r²SCAN+rVV10 gives the reaction NH2(g) + H* → NH3(g) (abstraction by a radical) at a surface C atom on H-saturated diamond(110) (cell cross-section 1.07 nm² parallel to the surface) (remark: not checked against measurements) a ΔE_ads before reaction (negative if bound) of -0.20 eV, an overall reaction energy, from separated reactants to separated products of -0.63 eV, an E(adsorbed products) − E(separated reactants), before desorption of -0.87 eV and an E_des (product) of 0.24 eV.

HSE06-D3(BJ)//r²SCAN+rVV10 gives the etch step H2O2(g) → H2O (near the surface, with no covalent bond to it) + O (on the site's neighbour Si and a further Ge), with the surface's Si-Ge parted (the first reaction of H2O2 near the Si-Si back bond of (*Ge)(*GeH)(*Si)SiH) on Si₀.₅Ge₀.₅(100)-2×1 with one H saturating the dangling bond of each dimer atom (near the site: one Si that starts bonded to Si at 2.36, Si at 2.36, Si at 2.39 and Ge at 2.41 Å, 1.22 nm² cell) (remark: not checked against measurements; one random arrangement of the alloy) an energy of adsorption before reaction (negative = favourable) of -0.27 eV and a reaction energy from separated reactants to product of -4.06 eV.

r²SCAN+rVV10 predicts that the etch step (*Ge)2GeCl2 + HCl(g) → (*Ge)GeCl3 + *GeH (HCl breaking the Ge-Ge back bond; once the site has reacted with 1 HCl) on Ge(111):H (1 H per top Ge) (computational cell spanning 1.25 nm² in the surface plane) (remark: not checked against measurements) has an energy of adsorption before reaction (negative = favourable) of -0.26 eV and a reaction energy from separated reactants to product of -0.01 eV.

ωB97M-V//r²SCAN+rVV10 gives the reaction O-H* + Si2Cl6 → O-Si(SiCl3)Cl2* + HCl (first ligand exchange; SiCl3 = trichlorosilyl) on amorphous Al₂O₃ surface with an OH density of 7.2 nm⁻² (cell cross-section 1.11 nm² parallel to the surface) (remark: not checked against measurements; one patch of a glass that a learned potential made; other bonds change too) a ΔE_ads before reaction (negative if bound) of -1.50 eV, an overall reaction energy, from separated reactants to separated products of -1.40 eV, an E(adsorbed products) − E(separated reactants), before desorption of -1.81 eV and an E_des (product) of 0.41 eV.

r²SCAN+rVV10 predicts that the etch step Br2(g) → Br (on a further Si) + Br (on a further Si), with the surface's Si-Si parted, and Si-H formed (the first reaction of Br2 near the Ge-Si back bond of (*Si)GeBr3) on Si(111), with one H on each top Si atom (1.15 nm² cell) (remark: not checked against measurements) has an energy of adsorption before reaction (negative = favourable) of -0.38 eV and a reaction energy from separated reactants to product of -0.05 eV.

r²SCAN+rVV10 gives the ligand transfer F* + SiHCl(CH3)2 → Cl* + SiHF(CH3)2, which hands Cl to a top Al atom (originally bonded to 5 F) on (11-20)-oriented α-AlF₃ (simulation cell with a 1.39 nm² cross-section parallel to the surface) (remark: not checked against measurements) an adsorption energy of the reactant in the initial state, negative when bound of -1.05 eV and an energy of the adsorbed products relative to the separated reactants, before desorption of -0.73 eV.

ωB97M-V//r²SCAN+rVV10 predicts that the reaction O-BEt2* + O3 → O-BEt(OOOEt)* (oxidant's insertion; following O-H* + BEt3 → O-BEt2* + C2H6; the grafted B is bonded to one O of the surface) on silanol-terminated SiO₂(101) in the α-cristobalite structure, αOH = 4.9 OH/nm² (single silanols only) (cell cross-section 1.63 nm² parallel to the surface) (remark: not checked against measurements; a state may be no true minimum; an electron probably moves on adsorption; the surface has already gained unpaired spins) has a ΔE_ads before reaction (negative if bound) of -0.40 eV.

r²SCAN+rVV10 gives the etch step (*N)2SiF2 + SF4(g) → (*N)SiF3 + *N(SF3) (SF4 breaking the Si-N back bond; once the site has reacted with 1 HF; the site also has a dative bond to *NH2) on β-Si₃N₄(0001) surface with 6.0 NH₂ groups and 6.0 NH groups per nm² (computational cell spanning 1.50 nm² in the surface plane) (remark: not checked against measurements) an energy of adsorption before reaction (negative = favourable) of -0.76 eV and a reaction energy from separated reactants to product of 0.24 eV.

HSE06-D3(BJ)//r²SCAN+rVV10 predicts that the reaction InCH3(g) + NH2* → NH(InH(CH3))* (insertion in a surface bond) at a surface In atom on InN(0001) with co-adsorbed H on surrounding sites (H coverage of 3/4 monolayer, adjacent In-H group, surface supercell of 1.30 nm²) (remark: not checked against measurements; the surface rearranged as it relaxed) has a ΔE_ads before reaction (negative if bound) of -2.71 eV and a reaction energy relative to the separated reactants of -1.06 eV.

r²SCAN+rVV10 predicts that the reaction O-SiH2(NEt2)* + H2O → O-SiH2(OH)* + HNEt2 (co-reactant's ligand exchange; following O-H* + SiH2(NEt2)2 → O-SiH2(NEt2)* + HNEt2; the grafted Si is bonded to one O of the surface) on hydroxylated monoclinic HfO2(-111), with 2.3 terminal OH and 2.3 bridging OH per nm² (1.31 nm² cell) (remark: not checked against measurements) has a ΔE_ads before reaction (negative if bound) of -1.40 eV, an overall reaction energy, from separated reactants to separated products of -0.46 eV and a best-site reaction energy including product desorption, from separated reactants to separated products (best of the sites found) of -0.70 eV.

rev-vdW-DF2//r²SCAN+rVV10 gives the reaction CCTBA → CO* + C11H10Co2O5* (dissociative adsorption) on Ta(110) clean surface (cell cross-section 1.23 nm² parallel to the surface) (remark: not checked against measurements) a ΔE_ads before reaction (negative if bound) of -8.81 eV and a reaction energy relative to the separated reactants of -8.75 eV.

r²SCAN+rVV10 predicts that the etch step *Ga + *NH2 + HF(g) → *Ga-F + NH3(g) (HF turning NH2 into NH3; once the site has reacted with 1 HF) on GaN(10-10) with each topmost Ga capped by one NH₂ and each topmost N by one H (computational cell spanning 0.99 nm² in the surface plane) (remark: not checked against measurements) has an energy of adsorption before reaction (negative = favourable) of -0.70 eV, an energy of the separated products relative to the separated reactants of -0.58 eV, a ΔE on going from isolated reactants to isolated products at the preferred site among those tested of -0.95 eV and a reaction energy ΔEr (free reactants to adsorbed products, desorption excluded) of -0.93 eV.

r²SCAN+rVV10 gives the ligand transfer F* + AlCl(CH3)2 → Cl* + AlF(CH3)2, which hands Cl to a top Ni atom (originally bonded to 5 F) on NiF2(110) (1.20 nm² cell) (remark: not checked against measurements) an adsorption energy of the reactant in the initial state, negative when bound of -2.34 eV.

rev-vdW-DF2//r²SCAN+rVV10 predicts that the etch step CCl4(g) → CCl3 (on 2 Ni) + Cl (on 1 Ni), where the CCl3 is held only through its Cl, with no bond from its C to the surface (CCl4 breaking its C-Cl bond) on clean (100) surface of NiO (simulation cell with a 1.38 nm² cross-section parallel to the surface) (remark: not checked against measurements; no Hubbard U) has an adsorption energy of the reactant in the initial state, negative when bound of -0.69 eV, a reaction energy from the separated reactants to the product of -0.51 eV and an energy of reaction ΔEr for the same dissociation to the most energetically favorable product found (referenced to separated reactants, bonding not necessarily as written) of -1.80 eV.

HSE06-D3(BJ)//r²SCAN+rVV10 gives the ligand transfer F* + Si(CH3)4 → CH3* + SiF(CH3)3, which hands CH3 to a top Pb atom (originally bonded to 7 F) on (111) face of β-PbF₂ (simulation cell with a 1.35 nm² cross-section parallel to the surface) (remark: not checked against measurements) an adsorption energy of the reactant in the initial state, negative when bound of -0.47 eV and a reaction energy with the surface in its lowest-energy configuration found, separated reactants to separated products of 1.06 eV.

RPBE//r²SCAN+rVV10 gives the reaction O-H* + Sn(iPr)(NMe2)3 → O-Sn(iPr)(NMe2)2* + HNMe2 (first ligand exchange) on amorphous InGaZnO4 with 6.9 OH per nm² (1.16 nm² cell) (remark: not checked against measurements; one patch of a glass that a learned potential made) a pre-reaction adsorption energy (negative = energetically favorable) of 0.77 eV, an energy of the separated products relative to the separated reactants of 0.33 eV, a final-state energy with the by-product desorbed, referenced to the isolated reactants (best site found) of -0.67 eV, an energy of reaction with all products still adsorbed, relative to the isolated reactants of 0.38 eV and an energy cost of releasing the product molecule from the surface into the gas phase of -0.04 eV.